Simulation summary

| formula | space group | case | method | remark | result |
|---|---|---|---|---|---|
| Zr2PdAl3 | No. 166 | - | GGA-PBEsol | - | density of states within about 0.2 eV of the Fermi energy 1.016 states/eV per atom; G_VRH 76.97 GPa; E_Hill 193.9 GPa; elastic stiffness constant C11 242.2 GPa; elastic stiffness constant C12 68.29 GPa; elastic stiffness constant C13 86.42 GPa |
| NaRbBi2Se4 | No. 5 | - | SevenNet-0 (machine-learned potential) | - | lowest Γ-point phonon frequency excluding acoustic modes (imaginary reported as negative) -28.65 cm⁻¹ |
| Si3C | P-3m1 | +3% uniaxial strain along [11-20], other dimensions held | r2SCAN meta-GGA | - | ⟨dNN⟩ 2.031 Å; minimum first-shell coordination distance d_min of C 1.921 Å; largest C–ligand distance in the first coordination shell 2.086 Å |
| CaGa2B2O7 | No. 155 | - | HSE06 hybrid DFT | - | volume 14 Å³ per atom |
| YSeF | P63/mmc | - | GGA-PBEsol | without LO-TO splitting | ω_max(Γ) 345 cm⁻¹ |
| Ti2PdN | No. 160 | - | r2SCAN meta-GGA | - | lattice constant a 2.966 Å; c 19.95 Å; density 7.086 g/cm^3; ⟨dNN⟩ 2.238 Å |
| SiP | No. 8 | - | rVV10 | - | maximum phonon frequency at Γ (simulation cell) 524.7 cm⁻¹ |
| LiPbSeI | No. 160 | - | GGA-PBEsol | - | lowest Γ-point phonon frequency excluding acoustic modes (imaginary reported as negative) 55.37 cm⁻¹; mean electronic dielectric constant ε∞ 7.984; polarization-averaged long-wavelength refractive index 2.825 |